formula & space group & method & result & lab value \\
\hline
BaO & P63/mmc & r2SCAN shifted to the HSE06 gap & refractive index at long wavelengths 1.95; electronic permittivity 3.80; refractive index at 589 nm 2.00; birefringence at long wavelengths 0.004; birefringence at 589 nm 0.009; Abbe number 26 & BaO (Fm-3m): refractive index = 1.98 (at 589 nm, made by fusion), electronic permittivity = 3.9 (from n squared) \\
Fr2LiAs & #63 & r2SCAN+rVV10 shifted to the HSE06 gap & refractive index at long wavelengths 2.63; electronic permittivity 6.90; refractive index at 589 nm 3.48; birefringence at long wavelengths 0.031; birefringence at 589 nm 0.330; onset of direct absorption at 1 per μm 1.37 eV & - \\
Y2Si9B36C & #8 & r2SCAN shifted to the HSE06 gap & refractive index at long wavelengths 3.03; electronic permittivity 9.17; refractive index at 589 nm 3.35; birefringence at long wavelengths 0.087; birefringence at 589 nm 0.110; onset of direct absorption at 1 per μm 2.19 eV & - \\
Ag4(SO4)Te & #198 & r2SCAN shifted to the HSE06 gap & refractive index at long wavelengths 2.48; electronic permittivity 6.16; refractive index at 589 nm 2.86; onset of direct absorption at 1 per μm 1.95 eV; calculated onset above band gap 0.13 eV; onset of direct absorption at 10 per μm 2.63 eV & - \\
Sr3Fe2N4 & #52 & r2SCAN shifted to the HSE06 gap & refractive index at long wavelengths 2.61; electronic permittivity 6.83; refractive index at 589 nm 2.98; birefringence at long wavelengths 0.427; birefringence at 589 nm 0.649; onset of direct absorption at 1 per μm 2.41 eV & - \\
K6FeCl8 & #71 & r2SCAN+U+rVV10 shifted to the HSE06 gap & refractive index at long wavelengths 1.56; electronic permittivity 2.44; refractive index at 589 nm 1.58; Abbe number 45; onset of direct absorption at 1 per μm 5.48 eV; calculated onset above band gap 1.56 eV & - \\
K2CdBr4 & #4 & r2SCAN+rVV10 shifted to the HSE06 gap & refractive index at long wavelengths 1.73; electronic permittivity 2.98; refractive index at 589 nm 1.76; birefringence at long wavelengths 0.014; birefringence at 589 nm 0.014; Abbe number 29 & - \\
TlIn2NpO8 & #65 & r2SCAN shifted to the HSE06 gap & refractive index at long wavelengths 2.22; electronic permittivity 4.91; refractive index at 589 nm 2.32; birefringence at long wavelengths 0.179; birefringence at 589 nm 0.212; onset of direct absorption at 1 per μm 2.90 eV & - \\
C4H8N10O4 & #14 & r2SCAN+rVV10 shifted to the HSE06 gap & refractive index at long wavelengths 1.66; electronic permittivity 2.74; refractive index at 589 nm 1.68; birefringence at long wavelengths 0.338; birefringence at 589 nm 0.357; Abbe number 45 & - \\
Ba(OH)I·4H2O & #2 & r2SCAN+rVV10 shifted to the HSE06 gap & refractive index at long wavelengths 1.66; electronic permittivity 2.75; refractive index at 589 nm 1.68; birefringence at long wavelengths 0.018; birefringence at 589 nm 0.019; Abbe number 37 & - \\
Li2Co3MnO8 & #12 & r2SCAN+U shifted to the HSE06 gap & refractive index at long wavelengths 2.43; electronic permittivity 5.90; refractive index at 589 nm 2.63; birefringence at long wavelengths 0.154; birefringence at 589 nm 0.262; onset of direct absorption at 1 per μm 2.62 eV & - \\
Na2BiCrF8 & Cmmm & r2SCAN+U shifted to the HSE06 gap & refractive index at long wavelengths 1.53; electronic permittivity 2.35; refractive index at 589 nm 1.55; birefringence at long wavelengths 0.067; birefringence at 589 nm 0.069; Abbe number 49 & - \\
ordered Rb0.5K0.5SnBi & #156 & r2SCAN shifted to the HSE06 gap+SOC & refractive index at long wavelengths 4.35; electronic permittivity 19.0; refractive index at 589 nm 3.80; birefringence at long wavelengths 0.917; birefringence at 589 nm 1.146; onset of direct absorption at 1 per μm 0.22 eV & - \\
ordered Sn0.25Ge0.5Si0.25 & #122 & r2SCAN shifted to the HSE06 gap & refractive index at long wavelengths 3.87; electronic permittivity 14.9; refractive index at 589 nm 5.71; birefringence at long wavelengths 0.038; birefringence at 589 nm 0.190; onset of direct absorption at 1 per μm 1.20 eV & - \\
LiYGe2O6 & C2/c & r2SCAN shifted to the HSE06 gap & refractive index at long wavelengths 1.73; electronic permittivity 2.99; refractive index at 589 nm 1.75; birefringence at long wavelengths 0.022; birefringence at 589 nm 0.022; Abbe number 51 & - \\
LaY3O6 & C2 & r2SCAN shifted to the HSE06 gap & refractive index at long wavelengths 1.91; electronic permittivity 3.64; refractive index at 589 nm 1.94; birefringence at long wavelengths 0.005; birefringence at 589 nm 0.005; Abbe number 42 & - \\